Simulation summary

- In3SnI5 (P2_1/c): r²SCAN+rVV10 calculated smallest direct gap 2.07 eV, calculated Eg (with SOC) 1.96 eV
- Na4GaRh3S8 (R-3m): r2SCAN meta-GGA average atomic basin volume of sodium from Bader analysis 9.0 Å3, average atomic basin volume of gallium from Bader analysis 10.5 Å3, average atomic basin volume of rhodium from Bader analysis 14.3 Å3, average atomic basin volume of sulfur from Bader analysis 24.5 Å3